DFT results

When K2TaNbO6 (Amm2) is calculated with DFT (r2SCAN), the volume is 12.8 Å³/atom.

When a Cd1 Ga1 Li1 S8 Se2 Zn7(001) slab (P21) is calculated with DFT (r2SCAN), the semilocal ionisation energy is 5.96 eV and the semilocal electron affinity is 4.17 eV.

When As2 Cd1 Si1 (Pna21) is calculated with derived from a search for surface states (r2SCAN) (remark: may differ on a face or cut of like energy), the share of the crystal's semilocal gap that the face keeps is 93 %.

We ran G0W0 with spin-orbit coupling on Hf2 Os4 Si1 Sn1 (P4/mmm) and found that its computed band gap is 0.49 eV.

When Al1 Cd2 Pt5 Si7 (Imm2) is calculated with DFT (r2SCAN), the net moment is 0.00 μB/atom.

When YZrGe2 (P21/m) is calculated with r2SCAN+rVV10, the mean energy of a set of vacancies is 2.07 eV.

When Co1 Ni9 (P21) is calculated with DFT (r2SCAN), the density is 9.18 g/cm³, the energy above competing phases is 40 meV/atom, the cohesive energy is 4.63 eV/atom and the states at Fermi level is 1.12 per eV per atom.

We ran DFT-PBEsol on a B5 C1 N4(012) slab (Pmma) and found that its surface energy is 3.25 J/m2.